Computed values

Compound	Space group	Case	Functional	Remark	Result
ScInN2	Pm	-	DFT (PBE)	-	hole conductivity effective mass (directional harmonic mean) 0.586 mₑ
KAgCl2	P-3m1, No. 164	-	DFT (PBEsol)	-	hole conductivity effective mass (directional harmonic mean) 1.373 mₑ
ordered Cd0.5Zn0.5Te	Cm, No. 8	+1.5% equibiaxial strain in (001)	optB88-vdW	-	hole conductivity effective mass (directional harmonic mean) 0.195 mₑ
MgZn2O3	P3m1, No. 156	-	GLLB-SC	-	hole conductivity effective mass (directional harmonic mean) 1.096 mₑ
ZrTiO4	P-4m2	at 2 GPa	RPBE	doubtful	hole conductivity effective mass (directional harmonic mean) 1.177 mₑ
In2GaAlO6	P-6m2	-	PW91	-	hole conductivity effective mass (directional harmonic mean) 1.803 mₑ
SnHfSi2O8	Pmmm, No. 47	-	DFT (PBE)	-	hole conductivity effective mass (directional harmonic mean) 2.216 mₑ
TiGeSi2O8	P3m1	at 20 GPa	DFT (PBEsol)	doubtful	hole conductivity effective mass (directional harmonic mean) 1.713 mₑ
KMnH3	Pm-3m, No. 221	-	DFT (r2SCAN)	doubtful	hole conductivity effective mass (directional harmonic mean) 6.155 mₑ
AlTaCl8	P2, No. 3	-	DFT (PBE)	doubtful	hole conductivity effective mass (directional harmonic mean) 4.742 mₑ
GaYN2	Cm, No. 8	-	DFT-LDA	doubtful	hole conductivity effective mass (directional harmonic mean) 1.595 mₑ
MgZnHf2O6	R3, No. 146	-	PW91	doubtful	hole conductivity effective mass (directional harmonic mean) 2.254 mₑ
CaFCl	P4/nmm, No. 129	-	DFT-LDA	doubtful	hole conductivity effective mass (directional harmonic mean) 1.307 mₑ
ordered W0.25Mo0.75S2	P-6m2, No. 187	-	PBE+D3(BJ)	-	hole conductivity effective mass (directional harmonic mean) 0.722 mₑ
Sr2ScNbO6	I4/m, No. 87	-1.5% uniaxial strain parallel to [100]	LAK	doubtful	hole conductivity effective mass (directional harmonic mean) 2.142 mₑ
MgSn5O6	Cm	+2.4% uniaxial strain along [010]	DFT (PBE)	-	hole conductivity effective mass (directional harmonic mean) 1.154 mₑ; elastic strain energy 4.700 meV per atom; longitudinal stress in uniaxial tension (+) or compression (−) 3.498 GPa